- tetragonal YOCl [P4/nmm], (100) surface, 3.9 Å film: DFT-LDA CBM depth below vacuum 2.3 eV
- NbWS4 [P-6m2], Se substituting for S (next to 3 Nb), 1 in 16: PBE+D3(BJ) energy of substitution 0.6 eV
- sodium zinc mercury hydride (Na2ZnHgH6) [Fm-3m]: GGA-PBE mean density of states in a window of roughly ±0.4 eV centred on EF 0.104 states/eV per atom
- Na4ZrCO6 [C2], (100) surface, 14.0 Å film: PBE0@PBE calculated energy band gap 5.1 eV
- GaAlO3 [Cm], N substituting for O (next to 1 Al and 2 Ga), 1 in 18: PBE+D3(BJ) (remark: doubtful: it includes the strain energy of another functional's geometry) energy of substitution 4.1 eV
- Ge2SiC [P-4m2]: rev-vdW-DF2 mean density of states in a window of roughly ±0.4 eV centred on EF 0.070 states/eV per atom
- LaPd2In [P63/mmc], (10-10) surface, 8.0 Å film: SevenNet-l3i5 (machine-learned potential) surface formation energy 1.0 J/m2
- zirconium titanium oxide (ZrTiO4) [P2/c], (001) face, 7.6 Å thin film: SevenNet-0+D3(BJ) (machine-learned potential) surface formation energy 1.2 J/m2
- tetragonal WSi2 [I4/mmm], (001) surface, 11.8 Å film: GGA-PBEsol (remark: doubtful: it includes the strain energy of another functional's geometry) surface formation energy 2.8 J/m2
- SrSnP [P4/nmm]: r²SCAN a-axis length 4.381 Å, cell length c 8.984 Å; vs measured: a = 4.345, c = 8.942 Å (NbCrN type)
- TiTaAl4 [Amm2], Ga substituting for Al (site 2 of 4), 1 in 24: GGA-PBEsol a-axis length 3.964 Å, b 3.896 Å, cell length c 12.16 Å, average distance from the dopant site to its 12 nearest neighbors 2.796 Å, ΔV_atom/V_atom -0.113 %
- Ti-Nb-Co compound TiNbCo4 [F-43m], Ta replacing Nb, 1 out of 4: GGA-PBE a-axis length 6.681 Å, average distance from the dopant site to its 16 nearest neighbors 2.799 Å, ΔV_atom/V_atom -0.025 %
- orthorhombic ZnGeN2 (010) [Pna21], 16.2 Å thin film: GGA-PBE CBM depth below vacuum 4.4 eV
- TaWN2 [Cm], (010) surface, 4.5 Å film: GGA-PBEsol vacuum work function 3.8 eV
- gallium aluminum antimonide (GaAlSb2) [R3m]: GGA-PBE mean atomic volume 30 Å3/atom
- wurtzite CdTe (11-20) [P63mc], 11.5 Å thin film: DFT-LDA CBM depth below vacuum 4.2 eV; vs measured: CdTe (cubic, F-43m): electron affinity = 4.4 eV